We ran r2SCAN on breithauptite (NiSb) (space group P63/mmc) and found that its B0 is 125 GPa.
When intermetallic Ta₆Nb₅Pt (space group No. 71) is calculated with r2SCAN, the mean net atomic charge of Ta from Bader analysis is 0.21 e, the mean net atomic charge of Nb from Bader analysis is 0.13 e and the mean net atomic charge of Pt from Bader analysis is -1.92 e.
When intermetallic Rh₂CuSn₂ (space group No. 51) is calculated with r2SCAN, the Rh–Sn nearest-neighbor distance is 2.59 angstrom and the Rh–Cu nearest-neighbor distance is 2.72 angstrom.
When Sr4Fe3WO12 (space group P4/mmm) is calculated with r2SCAN+U, the hole effective mass mh* in the (001) plane is 2.3 mₑ and the mh* along c is 0.35 mₑ.
We ran r2SCAN on Mg6IrBi2 (space group P-62m) and found that its density of states at the Fermi level with spin-orbit coupling is 0.52 per eV per atom.
When the barium technetium fluoride BaTc₂F₁₁ (space group No. 140) is calculated with r2SCAN, the electron effective mass mn* (density of states) is 19 mₑ, the effective DOS Nc (T = 300 K) is 2.1e+21 per cm³, the ΔE to next CB (same spin) is 0.02 eV, the m*_DOS,h is 17 mₑ, the hole effective density of states (Nv) at 300 K is 1.8e+21 per cm³ and the energy offset ΔE to the next same-spin valence band is 0.00 eV.
We ran r2SCAN on SrLa4Pd4 (space group I4/m) and found that its calculated E_gap is 0.00 eV.
When PdInGa4 (space group I4/mcm) is calculated with r2SCAN, the Pd 4d electron count per atom (filled states) is 9.2, the centroid of the occupied Pd 4d PDOS (EF = 0) is -4.17 eV, the In 5s electron count per atom (filled states) is 1.0, the centroid of the occupied In 5s PDOS (EF = 0) is -6.07 eV, the In 5p electron count per atom (filled states) is 1.9 and the centroid of the occupied In 5p PDOS (EF = 0) is -4.33 eV.
When CsSb₂Se₄ (space group No. 2) is calculated with HSE06, the calculated E_gap is 1.57 eV.
We ran r2SCAN on the niobium zinc carbide Nb₃ZnC₂ (space group No. 194) and found that its electronic DOS at the Fermi energy is 0.37 per eV per atom.
We ran r2SCAN on intermetallic ScPdZnAl (space group No. 216) and found that its colour parameter L* is 76, its CIELAB a* is 4, its CIELAB yellow-blue coordinate b* is 19 and its C* value in CIELAB color space is 19.
We ran r2SCAN on BaSrGeO4 (space group P21/m) and found that its mean net atomic charge of Ba from Bader analysis is 1.63 e, its mean net atomic charge of Sr from Bader analysis is 1.61 e, its mean net atomic charge of Ge from Bader analysis is 2.33 e and its mean net atomic charge of O from Bader analysis is -1.39 e.
When Ag5AlCl8 (space group I-4m2) is calculated with r2SCAN+rVV10, the mean net atomic charge of Ag from Bader analysis is 0.55 e, the mean net atomic charge of Al from Bader analysis is 2.46 e and the mean net atomic charge of Cl from Bader analysis is -0.65 e.
When antiperovskite Ti₃InC (space group No. 221) is calculated with r2SCAN, the 450 nm reflectance is 61 %, the 550 nm reflectance is 50 %, the 633 nm reflectance is 47 % and the 650 nm reflectance is 47 %.
When the barium cadmium antimonide Ba₂Cd₂Sb₃ (space group No. 12) is calculated with r2SCAN+rVV10, the 46 component of the elastic stiffness tensor in Voigt notation is -2.4 GPa.
We ran r2SCAN on Na2CuHgF6 (space group P21/c) and found that its me* is 6.70 mₑ.
When LaNi2Si3 (space group I4/mmm) is calculated with r2SCAN, the 450 nm reflectance is 44 %, the 550 nm reflectance is 44 %, the 633 nm reflectance is 44 % and the 650 nm reflectance is 45 %.
We ran r2SCAN on BaPtCuAl5 (space group Imm2) and found that its resistivity × MFP, worst axis is 21.7 ×10⁻¹⁶ Ω m².
When the calcium indium aluminum sulfide CaInAlS₄ (space group No. 63) is calculated with r2SCAN, the hole effective mass along [100] is 0.56 mₑ, the mh* along c is 3.0 mₑ and the hole eff. mass (b direction) is 42 mₑ.
We ran r2SCAN+U on BaMn2O3 (space group Immm) and found that its hole eff. mass (b direction) is 0.64 mₑ, its hole effective mass along [100] is 5.1 mₑ and its mh* along c is 13 mₑ.
When the copper zinc fluoride Cu₂ZnF₆ (space group No. 58) is calculated with r2SCAN+U, the largest sphere-integrated spin magnetisation is 0.80 μ_B and the total energy of the lowest non-AM ordering minus that of the lowest AM ordering is -5.7 meV per magnetic atom.
When intermetallic Zr₂Rh₂Ag (space group No. 127) is calculated with r2SCAN, the E_f is -0.62 eV atom⁻¹.
When ThSi2-type barium digermanide (space group No. 141) is calculated with r2SCAN, the 5d-projected local density of states at the Fermi level per eV per barium atom is 0.29, the 4s-projected local density of states at the Fermi level per eV per germanium atom is 0.049 and the 4p-projected local density of states at the Fermi level per eV per germanium atom is 0.34.
When intermetallic FeNi₉Pt₂ (space group No. 123) is calculated with r2SCAN, the site-resolved magnetic moment (Fe) is 3.16 μ_B and the site-resolved magnetic moment (Pt) is 0.31 μ_B.
When YNi₂SbO₆ (space group No. 146) is calculated with r2SCAN+U shifted to the HSE06 gap, the refractive index perpendicular to the c axis at 589 nm is 2.04 and the refractive index at 589 nm for light polarized along c is 2.01.
When intermetallic PrPdSn (space group No. 189) is calculated with r2SCAN, the electronic DOS at the Fermi energy is 0.31 per eV per atom.
When the palladium aluminum protactinium oxide PdAlPaO₆ (space group No. 149) is calculated with r2SCAN, the Pa 5f electron count per atom (filled states) is 1.4, the DOS-weighted average of E − E_VBM over occupied Pa 5f states is -2.15 eV, the O 2p electron count per atom (filled states) is 4.8 and the DOS-weighted average of E − E_VBM over occupied O 2p states is -2.74 eV.
When TlMnCrCl6 (space group P312) is calculated with r2SCAN+U+rVV10, the hole effective density of states (Nv) at 300 K is 4.8e+19 per cm³, the energy offset ΔE to the next same-spin valence band is 0.36 eV and the separation of the valence-band edges of the two spin channels is 0.50 eV.
When GdFeTeO6 (space group P-31c) is calculated with r2SCAN+U, the distance to the convex hull is 0.0 meV per atom, the theoretical density is 6.32 g/cc and the formation enthalpy with spin-orbit coupling is -2.158 eV atom⁻¹.
When the rubidium cerium gold selenide Rb₂CeAu₂Se₄ (space group No. 12) is calculated with r2SCAN+rVV10 shifted to the HSE06 gap, the refractive index (589 nm, nearly ⊥ ab plane) is 2.75, the nb(589 nm) is 3.19 and the refractive index at 589 nm for light polarized at 3° to a is 3.45.
When Ag2PdAuBr6 (space group P1) is calculated with r2SCAN+rVV10, the energy offset ΔE to the next same-spin valence band is 0.31 eV.
We ran r2SCAN on intermetallic Ta₅Cr (space group No. 12) and found that its electric field gradient Vzz at Cr is -0.90 ×10²¹ V/m², its (Vxx − Vyy)/Vzz at the Cr site is 0.80, its magnitude of CQ(Cr) is 3.28 MHz and its highest Cr NQR frequency is 1.81 MHz.